Relaxed structures from a DFT study of Be on Si's site at the Si core of the basal 90° Shockley partial in SiC (P63mc)

They can include metastable forms and reference structures, such as a clean host or a free molecule. Learned potentials proposed many of the starting structures, and made any amorphous part.

The defect in the dipole's cell (BeC448Si447, charge -2), relaxed in r2SCAN:
896
Lattice="19.5527 -20.1928 -1.5565 17.7566 20.1928 1.5522 0 0 12.3107" pbc="T T T"
Si 8.974 -2.388 -0.186
C 8.89 -5.506 -0.064
C 17.58 -17.964 -0.015
Si 19.367 -17.343 -0.01
C 19.456 -15.449 -0.011
Si 15.935 -14.798 -0.012
Si 21.242 -14.823 -0.012
C 15.972 -12.904 -0.012
C 21.285 -12.921 -0.014
Si 14.205 -12.278 -0.013
Si 19.512 -12.288 -0.013
Si 24.853 -12.306 -0.021
C 14.205 -10.401 -0.013
C 19.521 -10.395 -0.012
C 24.866 -10.397 -0.015
Si 12.428 -9.795 -0.015
Si 17.742 -9.765 -0.012
Si 23.084 -9.752 -0.013
Si 28.433 -9.754 -0.017
C 12.412 -7.918 -0.02
C 17.721 -7.873 -0.011
C 23.076 -7.844 -0.01
C 28.442 -7.83 -0.011
Si 8.883 -7.358 -0.036
Si 14.171 -7.285 -0.013
Si 19.491 -7.239 -0.01
Si 24.859 -7.19 -0.009
Si 30.233 -7.198 -0.019
C 14.13 -5.406 -0.009
C 19.436 -5.35 -0.008
C 24.829 -5.286 -0.004
C 30.26 -5.289 -0.024
Si 10.645 -4.89 -0.02
Si 5.409 -4.815 -0.022
Si 15.875 -4.749 -0.007
Si 21.204 -4.702 -0.009
Si 32.076 -4.682 -0.013
Si 26.62 -4.599 0.027
C 10.653 -3.057 -0.01
C 5.491 -2.927 -0.02
C 15.773 -2.857 0.001
C 21.085 -2.81 -0.01
C 32.165 -2.781 -0.018
Si 13.99 -2.255 0.003
Si 3.79 -2.239 0.01
Si 19.272 -2.196 -0.005
Si 24.659 -2.098 0.012
Si 30.364 -2.098 -0.031
C 13.784 -0.367 0.027
C 19.055 -0.312 -0.002
C 36.013 -0.303 -0.006
C 26.558 -2.687 0.088
C 4.056 -0.346 0.07
Si 5.932 0.243 0.121
Si 11.992 0.228 0.07
Be 27.235 0.54 0.353
Si 9.407 0.204 1.201
C 8.072 -3.03 1.362
Si 25.183 0.504 1.414
C 8.968 2.095 1.412
C 20.233 -17.98 1.532
C 22.121 -15.466 1.528
C 16.808 -15.431 1.526
Si 18.582 -14.809 1.526
Si 23.92 -14.85 1.521
C 13.327 -12.883 1.527
C 18.625 -12.912 1.526
C 23.955 -12.938 1.52
Si 16.856 -12.283 1.526
Si 22.179 -12.293 1.525
C 11.549 -10.413 1.525
C 16.861 -10.398 1.526
C 22.192 -10.394 1.526
C 27.54 -10.407 1.521
Si 9.772 -9.814 1.522
Si 15.084 -9.778 1.526
Si 20.409 -9.76 1.527
Si 25.761 -9.748 1.524
C 9.765 -7.945 1.51
C 15.063 -7.893 1.525
C 20.391 -7.861 1.529
C 25.762 -7.83 1.528
Si 11.53 -7.329 1.525
Si 16.825 -7.256 1.528
Si 22.169 -7.22 1.529
Si 27.548 -7.176 1.532
C 6.257 -5.458 1.515
C 11.509 -5.465 1.528
C 16.772 -5.371 1.531
C 22.119 -5.33 1.531
C 27.555 -5.265 1.543
Si 8.03 -4.88 1.456
Si 13.242 -4.789 1.529
Si 18.529 -4.724 1.532
Si 23.895 -4.665 1.532
Si 29.379 -4.639 1.526
C 2.89 -2.872 1.54
C 13.167 -2.897 1.541
C 18.412 -2.832 1.535
C 23.776 -2.779 1.535
C 29.449 -2.755 1.522
Si 6.373 -2.36 1.525
Si 11.397 -2.312 1.525
Si 16.613 -2.216 1.541
Si 21.947 -2.169 1.532
Si 33.111 -2.168 1.526
C 1.346 -0.317 1.55
C 21.692 -0.293 1.532
C 33.362 -0.278 1.5
Si 19.903 0.327 1.54
Si 35.155 0.336 1.523
Si 29.867 0.391 1.518
C 14.382 2.178 1.549
C 19.726 2.22 1.542
Si 5.181 2.797 1.543
Si 10.753 2.758 1.514
Si 16.157 2.82 1.545
Si 21.48 2.858 1.54
Si 31.843 2.889 1.542
C 5.25 4.698 1.534
C 10.688 4.66 1.53
C 16.068 4.712 1.542
C 21.397 4.747 1.545
C 31.923 4.781 1.542
Si 7.057 5.31 1.508
Si 12.471 5.317 1.539
Si 17.842 5.353 1.542
Si 23.156 5.392 1.549
Si 28.419 5.442 1.543
C 7.078 7.231 1.526
C 12.444 7.227 1.54
C 17.798 7.25 1.543
C 23.119 7.279 1.546
C 28.426 7.318 1.542
Si 10.655 7.858 1.537
Si 16.015 7.87 1.542
Si 21.346 7.881 1.544
Si 26.651 7.905 1.547
C 10.658 9.773 1.54
C 16.007 9.765 1.543
C 21.329 9.763 1.542
C 26.644 9.773 1.537
Si 14.23 10.404 1.543
Si 19.56 10.394 1.542
Si 24.869 10.377 1.539
C 24.866 12.248 1.534
C 14.252 12.309 1.545
C 19.572 12.286 1.543
Si 16.039 12.931 1.545
Si 21.348 12.896 1.541
C 16.096 14.824 1.548
C 21.39 14.779 1.542
Si 17.89 15.45 1.548
Si 27.65 -2.02 1.593
C 11.155 -0.422 1.591
C 16.391 -0.331 1.558
Si 3.151 0.302 1.567
Si 14.573 0.284 1.582
C 3.354 2.194 1.55
C 30.082 2.291 1.557
C 24.909 2.375 1.552
Si 26.679 2.924 1.561
C 26.666 4.827 1.573
C 18.006 17.346 1.554
Si 16.254 17.996 1.552
C 6.746 -0.524 1.758
C 28.15 -0.242 1.765
C 8.278 -0.528 2.471
Si 8.809 -2.36 2.905
Si 8.883 -7.345 3.044
C 8.879 -5.482 3.019
Si 10.618 -4.834 3.048
Si 24.68 -2.103 3.046
C 24.381 -0.237 3.016
C 30.821 -0.238 3.01
Si 22.567 0.354 3.05
Si 7.942 2.72 2.971
C 7.955 4.642 3.025
C 17.577 -17.963 3.065
Si 19.364 -17.342 3.068
C 19.454 -15.448 3.066
Si 15.947 -14.784 3.066
Si 21.24 -14.822 3.065
C 15.978 -12.897 3.066
C 21.283 -12.92 3.064
Si 14.207 -12.281 3.066
Si 19.511 -12.287 3.065
Si 24.855 -12.308 3.057
C 14.207 -10.405 3.066
C 19.521 -10.396 3.066
C 24.867 -10.398 3.063
Si 12.431 -9.799 3.063
Si 17.742 -9.767 3.066
Si 23.085 -9.752 3.065
Si 28.433 -9.753 3.063
C 12.418 -7.928 3.058
C 17.72 -7.874 3.067
C 23.077 -7.844 3.067
C 28.442 -7.828 3.071
Si 14.173 -7.286 3.062
Si 19.49 -7.24 3.068
Si 24.86 -7.191 3.067
Si 30.233 -7.196 3.073
C 14.133 -5.407 3.064
C 19.434 -5.352 3.071
C 24.831 -5.288 3.068
C 30.261 -5.285 3.08
Si 5.409 -4.821 3.064
Si 15.875 -4.746 3.07
Si 21.202 -4.704 3.07
Si 32.082 -4.687 3.071
Si 26.621 -4.6 3.068
C 5.497 -2.942 3.072
C 10.575 -2.938 3.055
C 15.77 -2.853 3.078
C 21.08 -2.815 3.071
C 32.179 -2.796 3.076
C 26.563 -2.68 3.072
Si 3.785 -2.249 3.08
Si 13.981 -2.249 3.085
Si 19.269 -2.197 3.074
Si 30.396 -2.09 3.055
C 3.974 -0.35 3.109
C 13.699 -0.366 3.14
C 19.045 -0.315 3.073
C 36.003 -0.301 3.074
Si 5.766 0.24 3.145
Si 0.501 0.321 3.092
Si 17.251 0.31 3.086
Si 32.554 0.363 3.051
C 6.069 2.131 3.066
C 11.662 2.12 3.085
C 17.071 2.204 3.082
C 22.354 2.244 3.083
C 32.712 2.258 3.075
C 27.527 2.374 3.15
Si 2.486 2.831 3.092
Si 13.455 2.782 3.089
Si 18.831 2.841 3.078
Si 24.081 2.917 3.088
Si 34.48 2.87 3.075
Si 29.268 2.989 3.088
C 13.377 4.681 3.08
C 18.742 4.73 3.081
C 24.031 4.798 3.101
C 29.3 4.85 3.082
Si 9.759 5.281 3.064
Si 15.16 5.335 3.082
Si 20.506 5.369 3.081
Si 25.789 5.428 3.097
Si 31.065 5.431 3.079
C 9.759 7.209 3.074
C 15.122 7.239 3.081
C 20.463 7.261 3.082
C 25.77 7.306 3.09
Si 7.978 7.867 3.068
Si 13.334 7.862 3.081
Si 18.686 7.876 3.081
Si 23.997 7.895 3.084
Si 29.308 7.911 3.079
C 13.332 9.768 3.082
C 18.672 9.764 3.081
C 23.984 9.767 3.079
Si 11.553 10.424 3.08
Si 16.899 10.399 3.081
Si 22.213 10.386 3.08
C 11.569 12.345 3.083
C 16.919 12.297 3.083
C 22.217 12.268 3.079
Si 18.699 12.917 3.083
Si 23.991 12.864 3.072
Si 13.365 12.956 3.083
C 18.754 14.807 3.085
C 13.411 14.853 3.084
Si 20.538 15.426 3.084
Si 15.218 15.471 3.086
C 15.329 17.367 3.088
Si 18.91 17.979 3.094
Si 11.822 0.219 3.186
Si 27.862 0.55 3.409
Si 8.34 0.213 4.293
C 8.058 -3.008 4.495
Si 29.956 0.54 4.469
C 8.796 2.081 4.502
C 20.232 -17.978 4.606
Si 22.036 -17.359 4.61
C 22.12 -15.464 4.603
C 16.806 -15.434 4.605
Si 18.582 -14.81 4.606
Si 23.919 -14.848 4.596
C 13.323 -12.89 4.606
C 18.624 -12.913 4.605
C 23.954 -12.937 4.596
Si 16.856 -12.282 4.606
Si 22.178 -12.293 4.601
C 11.55 -10.412 4.602
C 16.86 -10.397 4.606
C 22.192 -10.394 4.604
C 27.539 -10.408 4.598
Si 9.773 -9.814 4.597
Si 15.084 -9.777 4.604
Si 20.409 -9.759 4.605
Si 25.761 -9.748 4.602
C 9.766 -7.947 4.583
C 15.062 -7.891 4.603
C 20.393 -7.86 4.607
C 25.761 -7.828 4.607
Si 11.528 -7.326 4.588
Si 16.824 -7.256 4.606
Si 22.171 -7.219 4.607
Si 27.544 -7.168 4.61
C 6.258 -5.464 4.596
C 11.507 -5.46 4.581
C 16.771 -5.371 4.609
C 22.124 -5.325 4.609
C 27.534 -5.239 4.621
Si 8.021 -4.871 4.555
Si 13.249 -4.8 4.603
Si 18.528 -4.724 4.61
Si 23.905 -4.662 4.606
Si 29.337 -4.591 4.604
C 2.892 -2.866 4.62
C 13.182 -2.918 4.612
C 18.411 -2.833 4.613
C 23.804 -2.767 4.603
C 29.336 -2.626 4.601
Si 11.416 -2.366 4.625
Si 6.377 -2.301 4.608
Si 16.614 -2.217 4.617
Si 21.952 -2.168 4.605
Si 33.123 -2.169 4.604
C 1.362 -0.317 4.64
C 16.405 -0.331 4.624
C 21.684 -0.292 4.585
C 33.366 -0.28 4.606
Si 14.598 0.286 4.64
Si 19.895 0.326 4.605
Si 35.156 0.337 4.616
Si 25.112 0.381 4.597
C 3.369 2.188 4.634
C 14.398 2.18 4.623
C 19.719 2.22 4.618
C 24.955 2.284 4.633
C 30.142 2.394 4.621
Si 10.684 2.685 4.598
Si 5.202 2.783 4.627
Si 16.165 2.823 4.621
Si 21.469 2.86 4.615
Si 31.886 2.934 4.616
C 10.655 4.62 4.609
C 5.257 4.688 4.614
C 16.073 4.714 4.619
C 21.393 4.75 4.621
C 26.662 4.832 4.648
C 31.942 4.81 4.618
Si 7.064 5.296 4.587
Si 12.454 5.297 4.615
Si 17.844 5.354 4.62
Si 23.146 5.409 4.625
Si 28.424 5.439 4.627
C 7.081 7.223 4.603
C 12.436 7.216 4.617
C 17.8 7.251 4.62
C 23.114 7.289 4.624
C 28.426 7.314 4.622
Si 10.653 7.858 4.613
Si 16.016 7.87 4.619
Si 21.342 7.885 4.621
Si 26.65 7.906 4.624
C 10.658 9.774 4.617
C 16.007 9.765 4.62
C 21.327 9.765 4.619
C 26.644 9.771 4.615
Si 14.23 10.407 4.619
Si 19.558 10.394 4.62
Si 24.869 10.379 4.616
C 14.251 12.312 4.621
C 19.571 12.286 4.621
C 24.867 12.253 4.611
Si 16.039 12.932 4.622
Si 21.347 12.895 4.619
C 16.096 14.826 4.624
C 21.389 14.778 4.62
Si 17.89 15.452 4.625
C 18.005 17.349 4.631
Si 16.251 17.996 4.628
Si 27.369 -2.051 4.662
C 6.594 -0.403 4.687
Si 3.179 0.297 4.666
Si 26.671 2.964 4.666
C 11.025 -0.535 4.836
C 26.887 -0.227 4.796
C 9.483 -0.556 5.512
Si 8.975 -2.388 5.97
C 17.581 -17.964 6.141
Si 19.368 -17.343 6.146
C 19.456 -15.449 6.144
Si 15.936 -14.798 6.143
Si 21.242 -14.823 6.143
C 15.971 -12.905 6.143
C 21.285 -12.921 6.141
Si 14.204 -12.279 6.143
Si 19.512 -12.288 6.143
Si 24.853 -12.307 6.135
C 14.205 -10.402 6.142
C 19.521 -10.395 6.143
C 24.866 -10.397 6.14
Si 12.428 -9.794 6.141
Si 17.742 -9.765 6.144
Si 23.084 -9.752 6.143
Si 28.433 -9.755 6.138
C 12.412 -7.918 6.135
C 17.721 -7.873 6.145
C 23.076 -7.844 6.145
C 28.442 -7.83 6.143
Si 8.883 -7.357 6.119
Si 14.171 -7.284 6.142
Si 19.491 -7.239 6.146
Si 24.859 -7.191 6.146
Si 30.234 -7.199 6.136
C 8.89 -5.506 6.091
C 14.13 -5.406 6.146
C 19.436 -5.35 6.148
C 30.261 -5.286 6.131
Si 10.645 -4.89 6.135
Si 5.409 -4.815 6.133
Si 15.875 -4.748 6.149
Si 21.204 -4.702 6.147
Si 32.079 -4.684 6.141
C 10.653 -3.057 6.146
C 5.491 -2.927 6.136
C 21.083 -2.81 6.147
C 32.166 -2.782 6.137
Si 30.371 -2.099 6.122
C 24.232 -0.26 6.112
C 36.014 -0.303 6.149
C 30.653 -0.213 6.079
Si 22.491 0.348 6.133
Si 32.492 0.37 6.123
C 11.689 2.121 6.141
Si 7.953 2.723 6.09
C 7.958 4.645 6.125
Si 9.76 5.285 6.143
Si 7.978 7.867 6.145
C 24.829 -5.285 6.152
Si 26.62 -4.609 6.183
C 15.773 -2.857 6.156
C 26.563 -2.683 6.242
Si 13.99 -2.255 6.158
Si 3.79 -2.239 6.165
Si 19.269 -2.196 6.152
Si 24.642 -2.111 6.169
C 13.784 -0.367 6.182
C 4.056 -0.346 6.226
C 19.051 -0.312 6.156
Si 11.992 0.228 6.226
Si 0.498 0.322 6.167
Si 17.244 0.31 6.167
C 6.1 2.14 6.183
C 17.068 2.203 6.163
C 22.345 2.245 6.153
C 32.701 2.257 6.154
C 27.512 2.356 6.225
Si 13.467 2.794 6.153
Si 18.83 2.838 6.16
Si 24.071 2.927 6.154
Si 29.265 2.941 6.173
Si 34.477 2.866 6.157
C 13.382 4.688 6.155
C 18.741 4.728 6.16
C 24.027 4.801 6.159
C 29.293 4.82 6.168
Si 15.162 5.338 6.156
Si 20.506 5.368 6.161
Si 25.785 5.435 6.179
Si 31.06 5.42 6.158
C 9.759 7.212 6.151
C 15.124 7.24 6.157
C 20.463 7.26 6.16
C 25.769 7.308 6.166
Si 13.335 7.861 6.155
Si 18.686 7.876 6.16
Si 23.995 7.896 6.162
Si 29.308 7.914 6.158
C 13.334 9.766 6.157
C 18.672 9.764 6.159
C 23.984 9.768 6.156
Si 11.555 10.419 6.157
Si 16.899 10.399 6.159
Si 22.212 10.386 6.158
C 11.574 12.334 6.16
C 16.919 12.298 6.161
C 22.217 12.268 6.157
Si 18.699 12.918 6.16
Si 23.992 12.862 6.152
Si 13.367 12.953 6.162
C 13.417 14.85 6.164
C 18.754 14.809 6.163
Si 20.539 15.429 6.162
Si 15.222 15.469 6.164
C 15.336 17.365 6.168
Si 18.912 17.98 6.174
Si 5.932 0.243 6.277
Si 27.169 0.536 6.52
Si 9.407 0.204 7.356
C 8.072 -3.03 7.517
Si 8.03 -4.88 7.612
Si 25.081 0.532 7.573
C 8.968 2.095 7.567
C 20.233 -17.98 7.688
C 22.121 -15.466 7.684
C 16.808 -15.432 7.681
Si 18.582 -14.809 7.682
Si 23.92 -14.85 7.676
C 13.327 -12.883 7.682
C 18.624 -12.912 7.681
C 23.955 -12.938 7.676
Si 16.856 -12.283 7.681
Si 22.179 -12.294 7.68
C 11.55 -10.412 7.68
C 16.861 -10.398 7.681
C 22.191 -10.394 7.681
C 27.54 -10.407 7.676
Si 9.772 -9.813 7.678
Si 15.084 -9.778 7.681
Si 20.409 -9.76 7.683
Si 25.761 -9.749 7.679
C 9.765 -7.945 7.665
C 15.063 -7.893 7.68
C 20.391 -7.861 7.684
C 25.762 -7.831 7.684
Si 11.53 -7.329 7.68
Si 16.825 -7.256 7.684
Si 22.169 -7.221 7.685
Si 27.55 -7.18 7.688
C 6.257 -5.458 7.67
C 11.509 -5.465 7.683
C 16.772 -5.371 7.687
C 22.119 -5.33 7.687
C 27.558 -5.269 7.698
Si 13.242 -4.789 7.684
Si 18.528 -4.724 7.687
Si 23.895 -4.668 7.691
Si 29.384 -4.649 7.685
C 2.89 -2.872 7.696
C 13.167 -2.897 7.696
C 18.411 -2.832 7.691
C 23.775 -2.779 7.695
C 29.457 -2.758 7.685
Si 6.373 -2.36 7.681
Si 11.397 -2.312 7.681
Si 16.612 -2.216 7.697
Si 21.943 -2.171 7.691
Si 33.114 -2.17 7.681
C 11.155 -0.422 7.747
C 1.346 -0.317 7.706
C 16.39 -0.331 7.715
C 21.691 -0.291 7.691
C 33.364 -0.279 7.656
Si 3.151 0.302 7.722
Si 14.572 0.284 7.738
Si 19.899 0.327 7.698
Si 35.158 0.336 7.679
Si 29.922 0.391 7.679
C 3.354 2.194 7.705
C 14.382 2.178 7.705
C 19.725 2.22 7.698
C 30.084 2.288 7.711
C 24.909 2.387 7.708
Si 5.181 2.797 7.699
Si 10.753 2.758 7.67
Si 16.157 2.821 7.701
Si 21.476 2.86 7.699
Si 31.853 2.89 7.698
C 5.25 4.698 7.69
C 10.688 4.66 7.685
C 16.068 4.712 7.697
C 21.396 4.748 7.701
C 26.664 4.846 7.727
C 31.922 4.78 7.697
Si 7.057 5.31 7.663
Si 12.471 5.317 7.694
Si 17.842 5.353 7.698
Si 23.152 5.396 7.708
Si 28.425 5.451 7.704
C 7.078 7.231 7.681
C 12.444 7.227 7.695
C 17.798 7.25 7.698
C 23.118 7.281 7.702
C 28.426 7.321 7.697
Si 10.655 7.857 7.692
Si 16.015 7.87 7.698
Si 21.344 7.882 7.699
Si 26.65 7.909 7.703
C 10.658 9.774 7.695
C 16.007 9.765 7.698
C 21.329 9.764 7.697
C 26.644 9.775 7.692
Si 14.23 10.404 7.698
Si 19.559 10.394 7.698
Si 24.868 10.378 7.694
C 24.866 12.249 7.689
C 14.252 12.31 7.7
C 19.572 12.286 7.699
Si 16.039 12.931 7.7
Si 21.348 12.896 7.696
C 16.096 14.824 7.703
C 21.39 14.779 7.697
Si 17.89 15.45 7.703
C 18.006 17.346 7.709
Si 16.254 17.996 7.706
Si 27.659 -2.084 7.762
Si 26.665 2.984 7.761
C 6.746 -0.524 7.913
C 28.161 -0.239 7.876
C 8.278 -0.528 8.626
Si 8.809 -2.36 9.06
Si 7.942 2.72 9.126
C 17.575 -17.964 9.221
Si 19.363 -17.342 9.224
C 19.453 -15.448 9.222
Si 15.946 -14.785 9.222
Si 21.24 -14.822 9.221
C 15.979 -12.897 9.221
C 21.283 -12.92 9.219
Si 14.207 -12.28 9.223
Si 19.51 -12.288 9.221
Si 24.855 -12.308 9.213
C 14.208 -10.404 9.22
C 19.521 -10.396 9.222
C 24.868 -10.398 9.218
Si 12.431 -9.799 9.219
Si 17.741 -9.767 9.222
Si 23.085 -9.753 9.22
Si 28.433 -9.754 9.218
C 12.418 -7.928 9.214
C 17.72 -7.874 9.222
C 23.076 -7.845 9.223
C 28.442 -7.83 9.227
Si 8.883 -7.345 9.2
Si 14.173 -7.286 9.218
Si 19.49 -7.24 9.224
Si 24.86 -7.193 9.223
Si 30.234 -7.199 9.229
C 8.879 -5.482 9.174
C 14.133 -5.407 9.219
C 19.434 -5.352 9.226
C 24.832 -5.29 9.224
C 30.263 -5.289 9.237
Si 5.409 -4.821 9.219
Si 10.618 -4.834 9.204
Si 15.875 -4.747 9.226
Si 21.202 -4.703 9.227
Si 32.085 -4.692 9.228
Si 26.623 -4.61 9.229
C 5.497 -2.942 9.227
C 10.575 -2.938 9.211
C 15.77 -2.853 9.233
C 21.079 -2.814 9.229
C 32.186 -2.801 9.231
C 26.573 -2.694 9.229
Si 3.785 -2.249 9.235
Si 13.981 -2.248 9.24
Si 19.268 -2.197 9.231
Si 24.69 -2.105 9.207
Si 30.408 -2.107 9.228
C 19.045 -0.315 9.231
C 36.003 -0.301 9.231
C 24.407 -0.229 9.173
C 30.82 -0.249 9.171
Si 0.501 0.321 9.248
Si 17.251 0.31 9.242
Si 22.568 0.357 9.214
Si 32.556 0.36 9.209
C 6.069 2.131 9.222
C 11.662 2.12 9.241
C 17.071 2.204 9.237
C 22.356 2.246 9.238
C 32.711 2.256 9.231
Si 2.486 2.831 9.247
Si 13.455 2.782 9.245
Si 18.83 2.841 9.236
Si 34.48 2.869 9.231
C 7.955 4.642 9.181
C 13.377 4.681 9.235
C 18.741 4.73 9.236
C 29.301 4.848 9.237
Si 9.759 5.281 9.219
Si 15.16 5.335 9.237
Si 20.506 5.369 9.239
Si 31.066 5.43 9.237
C 9.759 7.209 9.229
C 15.122 7.239 9.237
C 20.463 7.261 9.238
C 25.769 7.31 9.244
Si 7.979 7.867 9.223
Si 13.334 7.862 9.236
Si 18.686 7.876 9.237
Si 23.996 7.897 9.241
Si 29.309 7.912 9.238
C 13.332 9.768 9.237
C 18.672 9.764 9.236
C 23.983 9.768 9.234
Si 11.553 10.423 9.235
Si 16.899 10.399 9.237
Si 22.213 10.386 9.236
C 11.569 12.344 9.238
C 16.919 12.297 9.238
C 22.217 12.269 9.234
Si 18.699 12.917 9.238
Si 23.991 12.864 9.228
Si 13.365 12.955 9.237
C 18.754 14.807 9.241
C 13.413 14.852 9.238
Si 20.538 15.426 9.239
Si 15.22 15.47 9.241
C 15.33 17.366 9.242
Si 18.911 17.979 9.249
C 3.974 -0.35 9.265
C 13.699 -0.366 9.295
Si 5.766 0.24 9.301
Si 11.822 0.219 9.342
C 27.524 2.375 9.299
Si 24.083 2.919 9.268
Si 29.269 2.987 9.251
C 24.031 4.799 9.256
Si 25.787 5.436 9.266
Si 27.857 0.551 9.608
Si 8.34 0.213 10.448
Si 29.947 0.54 10.632
C 9.766 -7.948 10.738
Si 11.528 -7.327 10.744
C 11.507 -5.46 10.737
Si 8.021 -4.871 10.71
C 8.058 -3.009 10.65
C 21.695 -0.291 10.742
C 8.796 2.081 10.657
Si 7.064 5.296 10.742
C 20.232 -17.978 10.761
Si 22.036 -17.359 10.765
C 22.12 -15.464 10.758
C 16.805 -15.434 10.761
Si 18.581 -14.811 10.761
Si 23.919 -14.848 10.751
C 13.326 -12.887 10.761
C 18.624 -12.913 10.76
C 23.954 -12.938 10.751
Si 16.856 -12.283 10.761
Si 22.178 -12.293 10.757
C 11.55 -10.413 10.758
C 16.86 -10.397 10.761
C 22.191 -10.394 10.759
C 27.539 -10.409 10.754
Si 9.773 -9.815 10.753
Si 15.084 -9.776 10.759
Si 20.409 -9.759 10.76
Si 25.761 -9.748 10.757
C 15.062 -7.891 10.759
C 20.393 -7.86 10.762
C 25.761 -7.829 10.762
Si 16.824 -7.256 10.761
Si 22.171 -7.218 10.762
Si 27.545 -7.168 10.767
C 6.258 -5.464 10.752
C 16.771 -5.371 10.764
C 22.125 -5.325 10.764
C 27.535 -5.244 10.777
Si 13.249 -4.8 10.758
Si 18.528 -4.725 10.765
Si 23.906 -4.659 10.763
Si 29.336 -4.591 10.762
C 2.892 -2.866 10.776
C 13.182 -2.919 10.768
C 18.411 -2.833 10.769
C 23.808 -2.765 10.756
C 29.341 -2.632 10.756
Si 11.416 -2.366 10.781
Si 6.377 -2.301 10.763
Si 16.614 -2.217 10.772
Si 21.96 -2.166 10.762
Si 33.123 -2.171 10.764
Si 27.361 -2.018 10.836
C 6.595 -0.403 10.842
C 1.361 -0.317 10.796
C 16.405 -0.331 10.78
C 33.36 -0.281 10.764
Si 3.179 0.297 10.821
Si 14.598 0.286 10.796
Si 19.902 0.326 10.76
Si 35.153 0.337 10.773
Si 25.179 0.377 10.789
C 3.369 2.188 10.789
C 14.398 2.18 10.778
C 19.721 2.22 10.773
C 24.963 2.282 10.79
C 30.14 2.391 10.777
Si 10.684 2.685 10.753
Si 5.201 2.783 10.782
Si 16.165 2.823 10.776
Si 21.472 2.859 10.776
Si 31.881 2.932 10.774
C 10.655 4.62 10.765
C 5.257 4.688 10.77
C 16.073 4.714 10.775
C 21.394 4.749 10.777
C 26.663 4.832 10.798
C 31.942 4.809 10.773
Si 12.454 5.297 10.771
Si 17.844 5.354 10.775
Si 23.149 5.407 10.785
Si 28.423 5.437 10.789
C 7.081 7.223 10.758
C 12.436 7.216 10.772
C 17.8 7.251 10.776
C 23.115 7.288 10.779
C 28.427 7.314 10.777
Si 10.653 7.858 10.769
Si 16.016 7.87 10.775
Si 21.343 7.885 10.777
Si 26.651 7.904 10.782
C 10.658 9.774 10.772
C 16.007 9.765 10.775
C 21.327 9.765 10.775
C 26.644 9.771 10.77
Si 14.23 10.407 10.775
Si 19.558 10.394 10.776
Si 24.87 10.379 10.772
C 14.251 12.312 10.777
C 19.571 12.286 10.776
C 24.867 12.252 10.766
Si 16.04 12.932 10.777
Si 21.347 12.895 10.775
C 16.096 14.825 10.779
C 21.389 14.778 10.776
Si 17.89 15.451 10.78
C 18.005 17.349 10.787
Si 16.251 17.996 10.784
C 26.904 -0.237 10.941
Si 26.688 2.948 10.859
C 11.025 -0.535 10.991
C 9.483 -0.556 11.668
C 30.637 -0.213 12.235
Si 7.953 2.723 12.245
C 24.248 -0.262 12.269
Si 0.497 0.322 12.322
Si 17.247 0.31 12.321
Si 22.521 0.347 12.294
Si 32.477 0.37 12.282
C 6.1 2.14 12.338
C 11.689 2.121 12.297
C 17.069 2.203 12.318
C 22.348 2.243 12.307
C 32.698 2.256 12.311
Si 13.467 2.794 12.308
Si 18.831 2.838 12.315
Si 24.082 2.915 12.318
Si 29.233 2.931 12.332
Si 34.473 2.865 12.313
C 7.958 4.645 12.28
C 13.382 4.688 12.31
C 18.742 4.728 12.315
C 24.03 4.797 12.314
C 29.301 4.824 12.322
Si 9.76 5.285 12.299
Si 15.163 5.338 12.312
Si 20.507 5.367 12.316
Si 25.792 5.424 12.338
Si 31.058 5.421 12.315
C 9.759 7.211 12.306
C 15.124 7.24 12.313
C 20.463 7.26 12.316
C 25.77 7.304 12.322
Si 7.978 7.867 12.301
Si 13.335 7.861 12.31
Si 18.686 7.875 12.315
Si 23.998 7.893 12.318
Si 29.309 7.911 12.314
C 13.334 9.765 12.312
C 18.672 9.764 12.315
C 23.984 9.766 12.312
Si 11.555 10.418 12.312
Si 16.899 10.399 12.315
Si 22.213 10.385 12.313
C 11.575 12.332 12.316
C 16.919 12.298 12.316
C 22.217 12.268 12.312
Si 18.699 12.918 12.316
Si 23.992 12.861 12.307
Si 13.367 12.952 12.318
C 13.418 14.849 12.321
C 18.754 14.809 12.318
Si 20.539 15.429 12.318
Si 15.222 15.469 12.32
C 15.336 17.365 12.323
Si 18.912 17.98 12.329
C 27.523 2.341 12.368
